First-principles data

Si on C's site near the interface of SiO2 on 4H-SiC(1-100), 5.6 Å into the 4H-SiC from interface 2, at a site bonded to 4 Si / HSE06 (remark: one site in one model; shallow levels aren't counted) / equilibrium charge state for EF = E_VBM of 4H-SiC: 1 e / equilibrium defect charge with EF aligned to the bottom of the conduction band of 4H-SiC: 0.00 e